Simulation summary

hydroxylated m-HfO2(001) with 7.6 bridging OH/nm², band of the Mo-O stretch of O bonded to Hf and Mo (one mode per cell) at the reacting site before the step O-H* + O-MoO2Cl* → (O)2MoO2* + HCl (earlier: MoO2Cl2 binds at O-H and loses Cl as HCl), A_cell = 1.1 nm² by r2SCAN+rVV10 -> mean length of the stretching bonds 1.749 Å, Cartesian force constant between the bond's two atoms (along the bond) 35.1 eV/Å²
bare Mo(110), band of the C-H stretch of CH2 bonded to two Mo and N (the lower in wavenumber of 2 such; one mode per cell) at the reacting site after the step NMe2* → MeN=CH2* + H* (earlier: NMe2 is adsorbed alone), 1.1 nm² cell by DFT-PBEsol (remark: the product may have lower forms) -> mean length of the stretching bonds 1.176 Å
β-Si3N4(0001) with surface densities of 6.0 nm⁻² for NH2 and 6.0 nm⁻² for NH, band of the free N-H stretch of weakly hydrogen-bonded NH2 bonded to Si (one mode per cell) at the reacting site before the step N-HfCl2(NH2)* + NH3 → N-HfCl(NH2)2* + HCl (earlier: HfCl4 binds at N-H and loses Cl as HCl, then NH3 replaces the grafted group's Cl with NH2, releasing HCl), A_cell = 1.5 nm² by rev-vdW-DF2 -> mean length of the stretching bonds 1.022 Å
pristine Al(111), band of the antisymmetric Si-C stretch of CH3 bonded to Si (one mode per cell) at the reacting site after the step SiMe3* → SiMe2* + Me* (earlier: SiMe3(NMe2) dissociates at its bond to NMe2), A_cell = 1.1 nm² by r2SCAN+rVV10 (remark: the product may have lower forms) -> mean length of the stretching bonds 1.920 Å, Cartesian force constant between the bond's two atoms (along the bond) 10.6 eV/Å²
hydroxylated monoclinic ZrO2(001), with 7.5 bridging OH per nm², band of the O-H stretch of hydrogen-bonded OH bonded to two Zr (2 modes per cell) at the reacting site before the step O-H* + HfCl4 → O-HfCl3* + HCl, 1.1 nm² cell by DFT-PBEsol -> mean length of the stretching bonds 0.994 Å
amorphous SiO2 with 4.1 OH per nm², band of the N-C stretch of CH3 bonded to N (mixed with the N-C stretch of CH2 bonded to C and N; one mode per cell) at the reacting site after the step O-H* + (O)2Hf(NEtMe)2* → (O)3Hf(NEtMe)* + HNEtMe (earlier: Hf(NEtMe)4 binds at O-H and loses NEtMe as HNEtMe, then the grafted group loses NEtMe as HNEtMe to another O-H), 1.5 nm² cell by rev-vdW-DF2 (remark: one small patch, and a learned potential made the glass; the product may have lower forms) -> mean length of the stretching bonds 1.458 Å
2×1-reconstructed (100) face of silicon with one hydrogen atom chemisorbed on every dimer atom, band of the N-C stretch of CH2 bonded to C and N (mixed with the rock of CH3 bonded to C; the higher in wavenumber of 2 such; one mode per cell) at the reacting site after the step Si-H* + Hf(NEt2)4 → Si-Hf(NEt2)3* + HNEt2, A_cell = 1.2 nm² by r2SCAN+rVV10 (remark: the product may have lower forms) -> mean length of the stretching bonds 1.451 Å, Cartesian force constant between the bond's two atoms (along the bond) 19.0 eV/Å², share of the named motion in the band 33 %
surface-hydroxylated α-Al2O3(0001) with bridge-bonded OH at an areal density of 15.3 nm⁻², band of the Si-O stretch of O bonded to two Al and Si (one mode per cell) at the reacting site after the step O-H* + SiMe2(NMe2)2 → O-SiMe2(NMe2)* + HNMe2, A_cell = 1.4 nm² by DFT-PBEsol (remark: the product may have lower forms) -> mean length of the stretching bonds 1.652 Å
amorphous InGaZnO4 surface carrying 6.9 × 10¹⁴ OH/cm², band of the C-C stretch of CH3 bonded to C (mixed with the skeletal bend at SiH2 bonded to N and O; bend of OH bonded to Ga and In; the 3rd highest in wavenumber of 3 such; one mode per cell) at the reacting site before the step O-H* + O-SiH2(NHtBu)* → (O)2SiH2* + tBuNH2 (earlier: SiH2(NHtBu)2 binds at O-H and loses NHtBu as tBuNH2), A_cell = 1.2 nm² by r2SCAN+rVV10 (remark: one small patch, and a learned potential made the glass) -> mean length of the stretching bonds 1.529 Å, Cartesian force constant between the bond's two atoms (along the bond) 16.8 eV/Å², share of the named motion in the band 24 %
pristine Ru(0001), band of the C-H stretch of CH3 bonded to N (the highest in wavenumber of 3 such; 2 modes per cell) at the reacting site after the step SiMe3* → SiMe2* + Me* (earlier: SiMe3(NMe2) dissociates at its bond to NMe2), A_cell = 1.0 nm² by r2SCAN+rVV10 (remark: the product may have lower forms) -> mean length of the stretching bonds 1.100 Å, Cartesian force constant between the bond's two atoms (along the bond) 27.9 eV/Å²
pristine Ir(111), band of the C-C stretch of CH bonded to two C and Pt (mixed with the bend of CH bonded to two C and Pt; bend of CH bonded to two C, Ir and Pt; the highest in wavenumber of 3 such; one mode per cell) at the reacting site after the step Pt(MeCp)Me3 → C9H15Pt* + H* (Pt(MeCp)Me3 dissociates at a C-H bond of the ring's methyl), A_cell = 1.0 nm² by DFT-PBEsol (remark: the product may have lower forms) -> mean length of the stretching bonds 1.416 Å
bare Ge(100), with buckled dimers (p(2×2)), band of the antisymmetric N-C stretch of CH3 bonded to N (mixed with the rock of CH3 bonded to N; the lower in wavenumber of 2 such; one mode per cell) at the reacting site after the step Hf(NMe2)4 → Hf(NMe2)3* + NMe2*, 1.3 nm² cell by DFT-PBEsol (remark: another conformer than in r2SCAN+rVV10; the product may have lower forms) -> mean length of the stretching bonds 1.465 Å
bare W(110), band of the C-O stretch of O bonded to C and two W (the lower in wavenumber of 2 such; one mode per cell) at the reacting site after the step Mo(CO)6 → Mo(CO)5* + CO*, 1.1 nm² cell by rev-vdW-DF2 (remark: the product may have lower forms) -> mean length of the stretching bonds 1.403 Å